First-principles data

formula & space group & system & functional & electron affinity [eV] \\
\hline
YI$_{3}$ & - & La$_{\mathrm{Y}}$ center in a sheet, 1 in 8 & vdW-DF-cx & 3.55 \\
roterbärite (BiPdCuSe$_{3}$) & - & (001)-oriented surface, 6.7 Å film & r2SCAN+D3(BJ)-ATM & 4.50 \\
Cd4SnS3Te2 & R3m & (11-20) surface, 8.3 Å film & GGA-PBEsol & 3.89 \\
GaAlAsSb & R3m & (11-20) surface, 6.3 Å film & HSE06 hybrid DFT & 4.65 \\
(11-20) AlIrBaO$_{6}$ surface & P312, #149 & 10.1 Å film & GGA-PBEsol & 5.55 \\
(11-20) SnMn$_{2}$F$_{6}$ surface & P-31m, #162 & 8.3 Å film & HSE06 hybrid DFT & 2.04 \\
SrHI & - & sheet & N12 & 2.27 \\
GeSi3 & Pmmn & (100) surface, 9.7 Å film, hydrogen-capped & r2SCAN meta-GGA & 3.45 \\